Calculated properties

When a (11-20)-oriented surface of 3R-CuInO2 (10.1 Å film) is calculated with PBE, the IP is 4.60 eV.

When a (001)-oriented surface of rock-salt LuN (7.1 Å film) is calculated with PBE+rVV10L, the IP is 3.36 eV.